Computed values

compound, symmetry, functional, remark, result
Au2Rb4HCl, "P2/m, no. 10", HISS, doubtful, directionally averaged hole effective mass (harmonic mean) 0.976 m_e
AlAgSeTe, "I212121, no. 24", mTASK, doubtful, directionally averaged hole effective mass (harmonic mean) 0.483 m_e
RbBrCl2, R-3m, TASK, -, directionally averaged hole effective mass (harmonic mean) 2.071 m_e
dipotassium monoxide (K2O), "P42/mnm, no. 136", DFT (LDA), doubtful, directionally averaged hole effective mass (harmonic mean) 2.551 m_e
Ca3Al2O6, I4/mmm, r2SCAN+D3(BJ), -, directionally averaged hole effective mass (harmonic mean) 1.031 m_e
Ca2LiPO, "P4/mmm, no. 123", DFT (LDA), -, directionally averaged hole effective mass (harmonic mean) 0.170 m_e
GaCd2AgSe4, "I-42m, no. 121", DFT-PBEsol, -, directionally averaged hole effective mass (harmonic mean) 0.121 m_e; shear modulus (VRH average) 16.96 GPa; VRH-averaged elastic modulus E 46.18 GPa; C11 70.40 GPa; C12 49.43 GPa; C13 48.82 GPa
CdZnHgMgTe4, "Cm, no. 8", DFT (LDA), -, directionally averaged hole effective mass (harmonic mean) 0.235 m_e; ΔE_mix vs. Cm MgHgZn2Te4 and Cm MgHgCd2Te4 4.498 meV atom⁻¹
Hg3PClI2, "Pm, no. 6", DFT-r2SCAN, -, directionally averaged hole effective mass (harmonic mean) 0.254 m_e
Cd2Rb2SSe2, "C2/m, no. 12", mBEEF, doubtful, directionally averaged hole effective mass (harmonic mean) 0.877 m_e
ZnAg2SiSeS3, "P1, no. 1", DFT-HSE06, doubtful, directionally averaged hole effective mass (harmonic mean) 0.884 m_e
Ca6Te2S3Se, C2, MS0, -, directionally averaged hole effective mass (harmonic mean) 0.502 m_e
BiAlCdTe, "R3m, no. 160", mBJ, -, directionally averaged hole effective mass (harmonic mean) 0.112 m_e
cubic perovskite HgCsF3, -, GLLB-SC, doubtful, directionally averaged hole effective mass (harmonic mean) 0.686 m_e
SnSi5C6, "P1, no. 1", DFT (LDA), doubtful: the gap is so narrow that the bands may be inverted, directionally averaged hole effective mass (harmonic mean) 0.454 m_e
Mg2Pb2STe2Se, "Amm2, no. 38", DFT-r2SCAN, doubtful: the gap is so narrow that the bands may be inverted, directionally averaged hole effective mass (harmonic mean) 0.192 m_e
Mg3Pb4Se2Te5, "R3m, no. 160", DFT-r2SCAN, -, directionally averaged hole effective mass (harmonic mean) 0.962 m_e
HgV2O6, Amm2, SOGGA, doubtful, directionally averaged hole effective mass (harmonic mean) 2.732 m_e
diphosphorus triselenide (P2Se3), "P-3m1, no. 164", HSE06+D3(BJ), doubtful, directionally averaged hole effective mass (harmonic mean) 0.268 m_e
Cd3MgSeTe3, "Amm2, no. 38", DFT-PBEsol, -, directionally averaged hole effective mass (harmonic mean) 0.212 m_e; shear modulus (VRH average) 13.59 GPa; VRH-averaged elastic modulus E 36.81 GPa; highest Γ-point phonon frequency of the simulation cell 265.3 1/cm; VRH Poisson's ratio 0.354; vL (polycrystal) 3.374 km s⁻¹
Fr3OI, "P63/mmc, no. 194", r2SCAN+D3(BJ)-ATM, doubtful, directionally averaged hole effective mass (harmonic mean) 2.436 m_e
cubic perovskite yttrium monoaluminate, -, DFT-r2SCAN, -, directionally averaged hole effective mass (harmonic mean) 0.757 m_e
MoNiF6, "R-3, no. 148", DFT-r2SCAN, -, directionally averaged hole effective mass (harmonic mean) 4.930 m_e; largest local spin magnetic moment μ_spin 1.732 μB
Mg2Ge2PSb3, "C2, no. 5", r2SCAN+D3(BJ), -, directionally averaged hole effective mass (harmonic mean) 0.176 m_e; highest Γ-point phonon frequency of the simulation cell 358.7 1/cm